1. KBaTi2O6 in Pmm2: OFR2 average volume per atom 12.4 Å³ per atom
2. Al2Se5 in I4/m: AM05 average volume per atom 24.4 Å³ per atom